DFT results

According to r2SCAN, the (10-10) surface of VSn (space group P6/mmm) (12.5 Å film) has a γ_surf of 1.47 J m⁻². According to BEEF-vdW, a (001)-oriented IO₅Sr₂ surface (space group No. 5) (16.9 Å film) (remark: doubtful: it includes the strain energy of another functional's geometry) has a γ_surf of 0.52 J m⁻². According to PBEsol, a (110)-oriented AgNiTi surface (space group No. 107) (6.7 Å film) has a γ_surf of 1.80 J m⁻². According to MACE-MPA-0 (machine-learned potential), a (110)-oriented CuHfTi surface (space group No. 129) (10.8 Å film) has a γ_surf of 1.68 J m⁻².